transition state for diffusion of O into the ferromagnetic Co(0001) surface, oxygen coverage 2.1 nm⁻², connecting the most favorable sites at most 2.15 Å and 2.15–4.3 Å beneath the surface | rev-vdW-DF2 | height of O above the clean surface's top atoms -1.90 Å | distance from O to the nearest Co 1.72 Å | Bader charge of O -0.94 e | change in the slab's magnetic moment -0.4 μB